First-principles data

compound & symmetry & functional & remark & magnetic moment [μB per atom] \\
\hline
BaAsF & Cmcm & r²SCAN+rVV10 & - & 0.0 \\
chalcopyrite AgAlTe$_{2}$ & - & HSE06+D3 & - & 0.0 \\
Zn3TeSe2 & Cc & r²SCANh & - & 0.0 \\
rock-salt PbSe & Fm$\bar{3}$m & HSE06+D3 & - & 0.0 \\
Ca3GeO & Pnma & DFT-r2SCAN & - & 0.0 \\
B3 CaO & - & DFT-HSE06 & - & 0.0 \\
orthorhombic Sc$_{7}$In$_{3}$ & Cmmm & DFT-r2SCAN & - & 0.0 \\
orthorhombic Sc$_{5}$As$_{4}$S & Immm & DFT-r2SCAN & - & 0.0 \\
eta-Mo$_{3}$Fe$_{3}$N & Fd$\bar{3}$m & DFT-r2SCAN & - & 1.2 \\
trigonal InSb$_{4}$Te$_{7}$ & P$\bar{3}$m1 & optB86b-vdW & - & 0.0 \\
Ba3Ga3TaSi2O14 & P321 & DFT-HSE06 & - & 0.0 \\
rhombohedral UHf$_{3}$N$_{4}$ & R$\bar{3}$m & DFT-r2SCAN & the magnetic order is undecided & 0.3 \\